When Pb<sub>3</sub>SnBr<sub>8</sub> [R-3m, rhombohedral] is calculated with r2SCAN shifted to the HSE06 gap+SOC, the real part of the refractive index at 589 nm with the electric field perpendicular to c is 2.45 and the refractive index for 589 nm light polarised parallel to the c-axis is 2.33.

When Sn<sub>2</sub>IF<sub>3</sub> [C222<sub>1</sub>, orthorhombic] is calculated with r2SCAN, the per-atom electron population of the occupied Sn(5s) states is 1.8, the occupied Sn 5s band centre relative to the VBM is -4.33 eV, the per-atom electron population of the occupied Sn(5p) states is 1.0, the occupied Sn 5p band centre relative to the VBM is -3.93 eV, the per-atom electron population of the occupied I(5p) states is 5.4 and the occupied I 5p band centre relative to the VBM is -1.21 eV.

We ran r2SCAN on CaLa<sub>2</sub>Ta<sub>2</sub>N<sub>6</sub> [I4/mmm, tetragonal] and found that its mean Bader basin volume V<sub>Bader</sub> of Ca is 11.9 Å³, its mean Bader basin volume V<sub>Bader</sub> of La is 19.4 Å³, its mean Bader basin volume V<sub>Bader</sub> of Ta is 11.1 Å³ and its mean Bader basin volume V<sub>Bader</sub> of N is 15.0 Å³.

We ran r2SCAN+rVV10 on BiScS<sub>2</sub> [P3m1, trigonal] and found that its real part of the dielectric constant at a wavelength of 633 nm is 7.6 and its imaginary part of the dielectric constant at a wavelength of 633 nm is 6.7.

When lanthanum monotelluride [P6<sub>3</sub>/mmc, hexagonal] is calculated with r2SCAN+rVV10, the distance between the nearest lanthanum and tellurium atoms is 3.25 Å.

We ran r2SCAN+U on CuCdSnO4 [Imma] and found that its zz component of the Sn electric-field-gradient tensor in its principal axis system is -6.17 ×10²¹ V/m² and its EFG asymmetry (Sn) is 0.47.

We ran r2SCAN on PtCu<sub>6</sub>Ag [P4/mmm, tetragonal] and found that its imaginary part of the dielectric constant due to interband transitions at 3 eV is 8.8 and its imaginary part of the dielectric constant due to interband transitions at 5 eV is 5.4.

When Pd<sub>14</sub>GaSn [P4/mmm, tetragonal] is calculated with r2SCAN, the imaginary part of the dielectric constant due to interband transitions at 0.5 eV is 88, the imaginary part of the dielectric constant due to interband transitions at 0.75 eV is 59, the imaginary part of the dielectric constant due to interband transitions at 1 eV is 43, the imaginary part of the dielectric constant due to interband transitions at 1.25 eV is 33, the imaginary part of the dielectric constant due to interband transitions at 1.5 eV is 28 and the imaginary part of the dielectric constant due to interband transitions at 2 eV is 18.

We ran r2SCAN on YbZr<sub>4</sub>S<sub>8</sub> [R-3m, rhombohedral] and found that its D(E<sub>F</sub>) is 0.39 per eV per atom.

We ran HSE06 on alpha-La<sub>2</sub>WO<sub>6</sub> and found that its calculated smallest direct gap is 4.36 eV, its calculated band gap with SOC is 4.32 eV and its calculated smallest direct gap including spin–orbit coupling (SOC) is 4.32 eV.

When SrCu<sub>2</sub>Se<sub>2</sub> [Pnma, orthorhombic] is calculated with r2SCAN, the zz component of the Sr electric-field-gradient tensor in its principal axis system is -3.40 ×10²¹ V/m², the EFG asymmetry (Sr) is 0.16, the modulus of the strontium nuclear quadrupole coupling e²Qq/h is 25.0 MHz and the highest nuclear quadrupole resonance frequency of strontium is 4.16 MHz.

We ran r2SCAN on La3Ni2P2N3 [I4/mmm] and found that its spectral reflectance R(λ) at 450 nm is 32 %, its spectral reflectance R(λ) at 550 nm is 30 %, its spectral reflectance R(λ) at 633 nm is 30 % and its spectral reflectance R(λ) at 650 nm is 28 %.